Computed values

hydroxylated hexagonal La2O3(0001), with 10.0 OH per nm², reaction O-H* + Ru(EtCp)2 → O-Ru(EtCp)* + EtCpH (Ru(EtCp)2 = bis(ethylcyclopentadienyl)ruthenium) at a full inhibitor layer of butanethiol (bound by BuSH + OH* → C4H9S* + H2O; 5.8 per nm²), 1.20 nm² cell, gas at 10 Pa by transition-state theory on HSE06-D3(BJ)//r²SCAN+rVV10 (remark: not checked against measurements; crowded by its periodic images; from a constrained structure, not a true saddle; the slab has a lower form; the surface has many forms, and lower ones may exist; with estimated vibrations) → log10 of the rate constant of the reaction from the adsorbed state in s⁻¹ (250 °C) -108.3
dehydrated a-SiO2 (1.4 free OH nm⁻², strained and exposed Si), reaction O-H* + Hf(MeCp)2Me(OMe) → O-Hf(MeCp)2(OMe)* + CH4 (Hf(MeCp)2Me(OMe) = methoxo(methyl)bis(methylcyclopentadienyl)hafnium), surface cell area 1.45 nm², p = 10 Pa by transition-state theory on optB88-vdW//r²SCAN+rVV10 (remark: r2SCAN+rVV10 missed its lab check on sticking probabilities; one patch of a glass that a learned potential made; the slab has a lower form; with estimated vibrations) → log10 of the net rate per site in s⁻¹, ignoring competing reactions (150 °C) -6.2, log10 of the net rate per site in s⁻¹, ignoring competing reactions (250 °C) -2.6, log10 of the net rate per site in s⁻¹, ignoring competing reactions (350 °C) -1.0, log10 of the net rate per site in s⁻¹, ignoring competing reactions (450 °C) -1.5
bare Ru(0001), bis(ethylcyclopentadienyl)ruthenium adsorbed on a full inhibitor layer of imidazole (bound by imidazole → C3H3N2* + ½ H2; 4.4 per nm²), 1.57 nm² cell by transition-state theory on r²SCAN+rVV10 (remark: not checked against measurements; with estimated vibrations) → log10 of the rate constant of molecular desorption in s⁻¹ (150 °C) 11.8
β-Si3N4(0001) terminated with 6.0 Cl/nm² and 6.0 NH/nm², reaction Cl* + HfCp(NMe2)3 → NMe2* + Hf(C5H5)Cl(NMe2)2 (HfCp(NMe2)3 = (cyclopentadienyl)tris(dimethylamido)hafnium), 1.50 nm² periodic slab model by rev-vdW-DF2//r²SCAN+rVV10 (remark: r2SCAN+rVV10 missed its lab check on barriers) → activation barrier (from the adsorbed state) 2.68 eV, transition-state energy (relative to the separated reactants) 2.15 eV